Simulation summary

NiHfH3 in No. 167; r2SCAN meta-GGA; density 10.60 g/cm³; energy above competing phases 230 meV/atom; cohesive energy 3.81 eV/atom; states at Fermi level 0.38 per eV per atom
InCo2Sm in No. 51; r2SCAN meta-GGA; density 8.49 g/cm³; energy above competing phases 43 meV/atom; states at Fermi level 0.63 per eV per atom
PtCu2Ag5 in P4/mmm; r2SCAN meta-GGA; density 11.48 g/cm³; energy above competing phases 106 meV/atom; cohesive energy 3.43 eV/atom; states at Fermi level 0.23 per eV per atom
Cd2SiO4 in R-3; r2SCAN+rVV10; density 5.48 g/cm³; energy above competing phases 76 meV/atom; cohesive energy 4.71 eV/atom
Cu3Pt5P2 in No. 139; r2SCAN meta-GGA; density 14.07 g/cm³; energy above competing phases 134 meV/atom; cohesive energy 4.92 eV/atom; states at Fermi level 0.58 per eV per atom
Mo4SnBa3O16 in No. 5; r2SCAN meta-GGA; density 4.89 g/cm³; energy above competing phases 34 meV/atom; cohesive energy 5.76 eV/atom
Mg5Sr7Si8O28 in No. 1; MS2; density 3.59 g/cm³
orthorhombic lead hafnium oxide in No. 55; r2SCAN+rVV10; density 10.34 g/cm³; energy above competing phases 10 meV/atom; cohesive energy 6.48 eV/atom